the reaction cyclo[CH2CH2CH2CH2CH2CH2]* → cyclo[CH2CH2CH2CH2CH2CH]* + H* on Pt(111) by rev-vdW-DF2 (remark: this method missed its lab check) -> E<sub>a</sub> from the adsorbed reactant 0.66 eV, saddle-point energy with respect to the gaseous reactant -0.09 eV